| formula | space group | case | theory | result |
|---|---|---|---|---|
| CrN | P63/mmc | (11-20) surface, 4.0 Å film | PBEsol | γ_surf 2.92 J/m2 |
| Fe2Al | - | film with its surfaces parallel to the (0001) planes, ≈10-Å-thick layer, film plane {111} in the underlying cubic frame | WC | net magnetic moment μ 1.44 Bohr magnetons per atom |